Formula; Case; Functional; Remark; Ionisation potential shift relative to the clean slab (measured from the bulk valence band maximum, averaged over the two faces) [eV]
free-standing ZrO₂ slab (parent phase: non-polar orthorhombic Pbcn, orientation: (100), cation layers: 6); top and bottom surfaces each with 1 H₂O added per 29 Å², Miller indices of the 5.0 × 5.6 × 5.2 Å cell; one-shot HSE06 on r2SCAN+rVV10 orbitals and geometries; "not checked against measurements; the Pbcn crystal isn't quite a minimum; the bare film is only metastable; sensitive to the arrangement of H"; -0.64